SevenNet-0 (machine-learned potential) run on VMoPd [P4/nmm] finished: volume = 14.7 Å³ per atom